Task: estimate the r2SCAN+rVV10 result for the etch step *NbBr3 + *Br → NbBr4(g) (the Nb is an adatom, and takes Br from the terrace) on Nb(110) at a terrace loading of 0.8 Br/nm² (1.23 nm² cell) (remark: the saddle may be that of another motion).
Answer: Nb-Br distance at the transition state (a bond that the reaction forms) 3.91 Å, Nb-Br distance at the transition state (a bond that the reaction breaks, shortest of 4) 2.65 Å, Nb-Br distance at the transition state (a bond that the reaction breaks, longest of 4) 4.33 Å and lower bound on the transition state's imaginary frequency 46 cm-1